| formula | system | theory | remark | result |
|---|---|---|---|---|
| R3m-phase InGaZnO4 doped on the Zn site at La/(La + Zn) = 11.1 at.% (1.4×10²¹ La atoms/cm³) | crystal with separate Ga and Zn layers, neutral dopants in a periodic supercell, undoped r2SCAN lattice parameters, without SOC | DFT-r2SCAN | not checked against measurements | ΔEV on doping (host-core aligned) -0.183 eV; spectral weight retained by the valence band edge 78 %; La contribution to the valence band maximum 0.4 %; doping-induced conduction band edge shift (aligned at the host cores) 0.036 eV; spectral weight retained by the conduction band edge 94 %; percentage contribution of lanthanum to the conduction band minimum (CBM) 0.8 % |
| GaAlAs2:Zn (P-4m2, [Zn] = 6.8×10²⁰ cm⁻³, 6.25% of Ga sites) | chemically ordered alloy, periodic neutral impurities, r2SCAN lattice of the undoped host, spin-orbit coupling neglected | LAK on r2SCAN geometries | not checked against measurements | ΔEV on doping (host-core aligned) 0.091 eV; spectral weight retained by the valence band edge 97 %; Zn contribution to the valence band maximum 2.6 %; doping-induced conduction band edge shift (aligned at the host cores) 0.068 eV; spectral weight retained by the conduction band edge 91 %; percentage contribution of zinc to the conduction band minimum (CBM) 0.4 % |
| AlSb (F-43m) with S replacing 1.56% of the Sb atoms (2.7×10²⁰ cm⁻³) | neutral dopants in a periodic supercell, lattice constants fixed at the undoped r2SCAN+rVV10 values, without SOC | TASK on r2SCAN geometries | not checked against measurements; its carriers are neither clearly free nor bound | ΔEV on doping (host-core aligned) -0.021 eV; spectral weight retained by the valence band edge 97 %; S contribution to the valence band maximum 0.2 % |
| diamond:Te (Fd-3m host, 0.781% Te occupancy of the C sites, 1.4×10²¹ dopants per cm³) | periodically repeated neutral impurity with 3m point symmetry, at the pure host's r2SCAN lattice constants, SOC not included | TASK on r2SCAN geometries | not checked against measurements; another form is close in energy, and other methods may prefer it | ΔEV on doping (host-core aligned) 0.045 eV; spectral weight retained by the valence band edge 94 %; Te contribution to the valence band maximum 3.2 % |
| MgZnO2 (Pmc21) with Al on 6.25% of the Zn sites (1.3×10²¹ cm⁻³) | ordered alloy, periodic array of neutral dopants, at the undoped r2SCAN lattice, no spin-orbit coupling | DFT-r2SCAN | not checked against measurements | ΔEV on doping (host-core aligned) -0.035 eV; spectral weight retained by the valence band edge 88 %; Al contribution to the valence band maximum 0.0 %; doping-induced conduction band edge shift (aligned at the host cores) -0.055 eV; spectral weight retained by the conduction band edge 100 %; percentage contribution of aluminum to the conduction band minimum (CBM) 1.1 % |
| rutile GeO2 (P42/mnm) doped with Zr on 6.25% of the Ge sites (2.2×10²¹ cm⁻³) | periodic dopants in charge state q = 0, undoped lattice parameters from r2SCAN, w/o SOC | HSE06 on r2SCAN geometries | not checked against measurements | ΔEV on doping (host-core aligned) -0.007 eV; spectral weight retained by the valence band edge 98 %; Zr contribution to the valence band maximum 0.1 %; doping-induced conduction band edge shift (aligned at the host cores) 0.327 eV; spectral weight retained by the conduction band edge 88 %; percentage contribution of zirconium to the conduction band minimum (CBM) 0.5 % |
| CdTe (F-43m) with Li replacing 6.25% of the Cd atoms (9.0×10²⁰ cm⁻³) | neutral dopants in a periodic supercell, lattice constants fixed at the undoped r2SCAN+rVV10 values, without SOC | HSE06 on r2SCAN geometries | not checked against measurements | ΔEV on doping (host-core aligned) 0.061 eV; spectral weight retained by the valence band edge 98 %; Li contribution to the valence band maximum 0.4 %; doping-induced conduction band edge shift (aligned at the host cores) 0.174 eV; spectral weight retained by the conduction band edge 96 %; percentage contribution of lithium to the conduction band minimum (CBM) 0.7 % |
| InAlP2 (P-4m2) with Cd on 6.25% of the In sites (6.8×10²⁰ cm⁻³) | ordered alloy, periodic array of neutral dopants, at the undoped r2SCAN lattice, no spin-orbit coupling | HSE06 on r2SCAN geometries | not checked against measurements | ΔEV on doping (host-core aligned) 0.130 eV; spectral weight retained by the valence band edge 94 %; Cd contribution to the valence band maximum 3.1 %; doping-induced conduction band edge shift (aligned at the host cores) 0.062 eV; spectral weight retained by the conduction band edge 99 %; percentage contribution of cadmium to the conduction band minimum (CBM) 1.4 % |
| rutile GeO2 (P42/mnm) with Si on 2.08% of the Ge sites (7.5×10²⁰ cm⁻³) | periodic array of neutral dopants, at the undoped r2SCAN lattice, no spin-orbit coupling | DFT-r2SCAN | not checked against measurements | ΔEV on doping (host-core aligned) 0.014 eV; spectral weight retained by the valence band edge 99 %; Si contribution to the valence band maximum 0.0 %; doping-induced conduction band edge shift (aligned at the host cores) 0.015 eV; spectral weight retained by the conduction band edge 100 %; percentage contribution of silicon to the conduction band minimum (CBM) 0.6 % |
| wurtzite CdS (P6₃mc) with an Ga-for-Cd substitution of 6.25%, 1.2×10²¹ per cm³ | neutral dopants in a periodic supercell, lattice constants fixed at the undoped r2SCAN+rVV10 values, without SOC | HSE06 on r2SCAN geometries | not checked against measurements | ΔEV on doping (host-core aligned) -0.063 eV; spectral weight retained by the valence band edge 88 %; Ga contribution to the valence band maximum 0.1 %; doping-induced conduction band edge shift (aligned at the host cores) -0.405 eV; spectral weight retained by the conduction band edge 83 %; percentage contribution of gallium to the conduction band minimum (CBM) 13 % |
| GaAlAs2:Si (P-4m2, [Si] = 6.8×10²⁰ cm⁻³, 6.25% of Al sites) | chemically ordered alloy, periodic neutral impurities, r2SCAN lattice of the undoped host, spin-orbit coupling neglected | LAK on r2SCAN geometries | not checked against measurements | ΔEV on doping (host-core aligned) -0.041 eV; spectral weight retained by the valence band edge 99 %; Si contribution to the valence band maximum 0.4 %; doping-induced conduction band edge shift (aligned at the host cores) -0.065 eV; spectral weight retained by the conduction band edge 95 %; percentage contribution of silicon to the conduction band minimum (CBM) 1.5 % |
| InSb (F-43m) with Se on 6.25% of the Sb sites (9.0×10²⁰ cm⁻³) | periodic array of neutral dopants, at the undoped r2SCAN+rVV10 lattice, no spin-orbit coupling | TASK on r2SCAN geometries | not checked against measurements | ΔEV on doping (host-core aligned) -0.141 eV; spectral weight retained by the valence band edge 94 %; Se contribution to the valence band maximum 2.0 %; doping-induced conduction band edge shift (aligned at the host cores) -0.294 eV; spectral weight retained by the conduction band edge 93 %; percentage contribution of selenium to the conduction band minimum (CBM) 2.8 % |